Simulation summary

At the DFT-r2SCAN level, a single F atom inserted into amorphous WSi2 (ground-state site, average across supercells) (remark: a most stable site has a host atom moved to another place, and a lower one may have been missed; a learned potential made the glass) shows a coordination number of F of 1.